{"compound": "ZnInCd3", "space_group": "No. 8", "system": "on the lattice of ZnInGa3", "method": "PET-OMAD-S (machine-learned potential)", "minimum optical phonon frequency ω_min at the Γ point (imaginary modes negative) [cm^-1]": 47.55}
{"compound": "CaSc2ZrO6", "space_group": "No. 146", "method": "DFT (PBEsol)", "minimum optical phonon frequency ω_min at the Γ point (imaginary modes negative) [cm^-1]": 172.7, "orientationally averaged electronic relative permittivity ε_r,∞": 4.558, "long-wavelength index of refraction (isotropic average)": 2.135, "birefringence Δn (n_e − n_o)": -0.073}
{"compound": "SnHgS2", "space_group": "P3m1", "method": "DFT (PBEsol)", "remark": "doubtful: it relaxed to a cell whose proportions differ from the given one's by over 8%", "minimum optical phonon frequency ω_min at the Γ point (imaginary modes negative) [cm^-1]": 18.90}
{"compound": "CaMgAu2", "space_group": "P4/mmm", "system": "+2.4% shear strain between [100] and [001]", "method": "vdW-DF", "minimum optical phonon frequency ω_min at the Γ point (imaginary modes negative) [cm^-1]": 57.83}
{"compound": "LaInSi2", "space_group": "No. 164", "system": "-1.5% biaxial strain in the (11-20) plane", "method": "PET-OMAD-S (machine-learned potential)", "minimum optical phonon frequency ω_min at the Γ point (imaginary modes negative) [cm^-1]": 55.38}
{"compound": "GaAlBi2", "space_group": "R3m", "method": "r2SCAN meta-GGA", "remark": "metallic, and in good metals electrons carry most of the heat; the lattice part leaves out scattering by electrons, so may be too high", "minimum optical phonon frequency ω_min at the Γ point (imaginary modes negative) [cm^-1]": 35.82, "average κ_L at 300 K [W/m-K]": 18.34, "in-plane (⊥ c) lattice thermal conductivity at 300 K [W/m-K]": 18.46, "κ_L,c(300 K) [W/m-K]": 18.10, "average lattice thermal conductivity of the isotopically pure crystal at 300 K [W/m-K]": 18.42}
{"compound": "CaZrV2O8", "space_group": "No. 119", "method": "DFT (PBEsol)", "minimum optical phonon frequency ω_min at the Γ point (imaginary modes negative) [cm^-1]": 85.53, "average κ_L at 300 K [W/m-K]": 5.954, "κ_L,c(300 K) [W/m-K]": 7.364, "average lattice thermal conductivity of the isotopically pure crystal at 300 K [W/m-K]": 5.973}
{"compound": "CuSnTe2", "space_group": "R-3m", "method": "MACE-MPA-0 (machine-learned potential)", "minimum optical phonon frequency ω_min at the Γ point (imaginary modes negative) [cm^-1]": 48.52}
{"compound": "PtSBr2", "space_group": "P21/m", "system": "+2% biaxial strain in the (100) plane", "method": "vdW-DF-C09", "minimum optical phonon frequency ω_min at the Γ point (imaginary modes negative) [cm^-1]": 55.45}
{"compound": "CsHS", "space_group": "No. 87", "method": "r2SCAN meta-GGA", "minimum optical phonon frequency ω_min at the Γ point (imaginary modes negative) [cm^-1]": 35.34, "orientationally averaged electronic relative permittivity ε_r,∞": 3.217, "long-wavelength index of refraction (isotropic average)": 1.794, "birefringence Δn (n_e − n_o)": -0.029}
{"compound": "CaGe", "space_group": "Cmcm", "system": "+3% biaxial strain in the (001) plane, other dimensions held", "method": "DFT (PBEsol)", "minimum optical phonon frequency ω_min at the Γ point (imaginary modes negative) [cm^-1]": 79.67}
{"compound": "In5P4Sb", "space_group": "Cm", "method": "MACE-MPA-0 (machine-learned potential)", "minimum optical phonon frequency ω_min at the Γ point (imaginary modes negative) [cm^-1]": 49.02}
{"compound": "In2GaAlAs4", "space_group": "No. 156", "method": "r2SCAN meta-GGA", "minimum optical phonon frequency ω_min at the Γ point (imaginary modes negative) [cm^-1]": 37.94, "average κ_L at 300 K [W/m-K]": 16.93, "in-plane (⊥ c) lattice thermal conductivity at 300 K [W/m-K]": 19.48, "κ_L,c(300 K) [W/m-K]": 11.82, "average lattice thermal conductivity of the isotopically pure crystal at 300 K [W/m-K]": 17.03}
{"compound": "TaPtS3Se", "space_group": "No. 156", "method": "rVV10", "minimum optical phonon frequency ω_min at the Γ point (imaginary modes negative) [cm^-1]": 26.50}
{"compound": "ordered CdSe0.25Te0.75", "space_group": "No. 6", "system": "-0.5% biaxial strain in the (001) plane", "method": "r2SCAN meta-GGA", "minimum optical phonon frequency ω_min at the Γ point (imaginary modes negative) [cm^-1]": 27.60}
{"compound": "Pb2CdS3", "space_group": "Immm", "system": "+4.5% biaxial strain in the (001) plane, other dimensions held", "method": "PET-MAD-S 1.6 (machine-learned potential)", "minimum optical phonon frequency ω_min at the Γ point (imaginary modes negative) [cm^-1]": -83.74}
{"compound": "T′-phase La2CuO4", "system": "+3% biaxial strain in the (110) plane, other dimensions held", "method": "HSE06 hybrid DFT", "minimum optical phonon frequency ω_min at the Γ point (imaginary modes negative) [cm^-1]": 93.35}
{"compound": "CsRbGaInO4", "space_group": "P2/m", "method": "SevenNet-0 (machine-learned potential)", "minimum optical phonon frequency ω_min at the Γ point (imaginary modes negative) [cm^-1]": -57.21}
{"compound": "ordered Sn0.5Ge0.5As", "space_group": "No. 122", "system": "on the lattice of ZnGeAs2", "method": "r2SCAN meta-GGA", "minimum optical phonon frequency ω_min at the Γ point (imaginary modes negative) [cm^-1]": -111.5}
{"compound": "Hg4STe3", "space_group": "P3m1", "method": "WC", "minimum optical phonon frequency ω_min at the Γ point (imaginary modes negative) [cm^-1]": 16.41}
{"compound": "Zr5W", "space_group": "No. 12", "method": "PET-MAD-S 1.6 (machine-learned potential)", "minimum optical phonon frequency ω_min at the Γ point (imaginary modes negative) [cm^-1]": 55.05}
{"compound": "TiPdAu", "space_group": "No. 107", "system": "-1.5% biaxial strain in the (110) plane, other dimensions held", "method": "PET-OMAD-S (machine-learned potential)", "minimum optical phonon frequency ω_min at the Γ point (imaginary modes negative) [cm^-1]": 141.3}
{"compound": "BeCd2ZnS4", "space_group": "R3m", "system": "-2.4% uniaxial strain along [11-20]", "method": "DFT (PBEsol)", "minimum optical phonon frequency ω_min at the Γ point (imaginary modes negative) [cm^-1]": 32.13, "orientationally averaged electronic relative permittivity ε_r,∞": 6.132, "long-wavelength index of refraction (isotropic average)": 2.476}
{"compound": "MgCd3Hg2S6", "space_group": "No. 156", "system": "+1.6% uniaxial strain along [11-20]", "method": "DFT (PBEsol)", "minimum optical phonon frequency ω_min at the Γ point (imaginary modes negative) [cm^-1]": 21.50}